Calculated properties

We ran r²SCAN+rVV10 on NH3 adsorbed on fluorinated bixbyite Y2O3(111), with 9.3 F per nm² (coverage 0.52 per nm², intact) (remark: one of several forms of this termination) and found that its min. d(N–Y), adsorbate N to surface Y is 2.51 Å and its maximum adsorption-induced N–H bond length change is 0.001 Å.